Within HSE06, a neutral Au vacancy (14-fold site) in MgYAu4Al2 (space group R-3m) (32-atom cell, from the pure elements) (remark: doubtful: it includes the strain energy of another functional's geometry) is found to have an E_form of 0.91 eV.

Neutral interstitial Hf in Hf6Ir5Rh (space group P-1) (pure-element reservoirs, 24-atom supercell) was studied in rev-vdW-DF2 (remark: doubtful: it includes the strain energy of another functional's geometry), where its E_form equals 5.23 eV.

Within PBEsol, neutral N at an interstitial site in SrIr2Si2 (space group I4/mmm) (pure-element reservoirs, 25-atom supercell) is found to have an E_form of -1.43 eV.

Neutral interstitial C in Zr6CN2 (space group P-31m) (pure-element reservoirs, 27-atom supercell) was studied in r2SCAN, where its E_form equals -2.22 eV.